Simulation summary

| compound | symmetry | case | theory | result |
|---|---|---|---|---|
| CdZn4Se4Te | R3m | +1.6% isotropic strain within the (11-20) plane | SOGGA | calculated band gap 0.00 eV |
| Au2ZnGeTe2Se2 | P1 | - | GGA-PBEsol | hole mass (harmonic mean over directions) 0.434 m_e; shear modulus (Hill average) 8.90 GPa; Young's modulus (Hill average) 23.84 GPa; Poisson's ratio (Hill average) 0.340; longitudinal speed of sound in a polycrystal 2.196 km/s |